First-principles data

Within r2SCAN with HSE06 band edges, S on the F site in Ba2ZnF6 (space group I4/mmm) (growth environment most conducive to this defect, lattice site 4c (0, 0.5, 0)) (remark: further charges may be stable) is found to have a defect formation enthalpy with the Fermi energy at midgap of 1.37 eV.
Within r²SCAN, GdIrIn (space group P-62m) is found to have an EFG asymmetry parameter η at the Gd site of 0.01.
197Au Mössbauer spectroscopy of Y3Mg2Au3 (space group P63/mcm) was studied in r²SCAN, where its electric quadrupole splitting at the gold nucleus equals -0.97 mm/s, its EFG Vzz (Au) equals -8.33 ×10²¹ V/m² and its EFG asymmetry parameter η at the Au site equals 0.77.
Within HSE06 + SOC, GaN/In0.25Al0.6875Ga0.0625N on GaN(0001) (remark: this method failed a lab check: barrier for holes) is found to have a valence band offset Ev(first layer) − Ev(second layer) of 0.278 eV.